Simulation summary

Compound	Space group	Method	Net moment [μB per atom]
CuInF6	P312	DFT (r2SCAN)	0.00